Simulation summary

orthorhombic HfZrAs3Se (Cmm2, no. 35), Si substitutional on As (5-fold site), +3% biaxial strain in the (110) plane (indexed on the ordered cell), 1 in 12 by DFT-LDA -> unit-cell edge length a 5.190 angstrom, unit-cell edge length b 5.436 angstrom, lattice parameter c 8.144 angstrom, mean dopant-site bond length (CN = 5) 2.830 angstrom, volumetric strain based on volume per atom -0.215 %
hexagonal ordered Na0.75Li0.25S(11-20) (P-6m2, no. 187), thickness t = 8.6 Å by PBE+D3(BJ) -> E_vac − E_CBM 2.79 eV
tetragonal Cr-In compound Cr2In(101) (I4/mmm, no. 139), thickness t = 8.6 Å by DFT (PBEsol) -> γ_surf 1.95 J m-2
TiPdGe (P31m), neutral Ti vacancy, 27-atom cell by DFT (r2SCAN) -> density of electronic states g(E) within roughly 0.4 eV on either side of the Fermi level 0.589 states/eV per atom
monoclinic bismuth tetratitanate (C2/m, no. 12), P substitutional on O (site 2 of 6), dopant: P, 4.55% by LAK (remark: doubtful) -> calculated largest Eg near the Fermi energy 1.111 eV; vs measured: undoped Bi2Ti4O11 (monoclinic, C2/c): optical gap = 3.24 eV (powder, UV-Vis diffuse reflectance)
alpha-quartz beryllium difluoride (P3121, no. 152), Ga substitutional on Be, 1/9 substitution by DFT (PBEsol) -> net spin magnetization integrated over the cell 1 Bohr magnetons, maximum site-projected spin moment 0.360 Bohr magnetons
L11 PtCo(11-20) (R-3m, no. 166), thickness t = 4.1 Å by DFT (PBEsol) -> work function 5.06 eV
tetragonal K4IrO4 (potassium iridium oxide) (I4/m, no. 87), (100) surface plane, thickness t = 15.6 Å by MACE-MPA-0+D3(BJ) (machine-learned potential) -> γ_surf 0.67 J m-2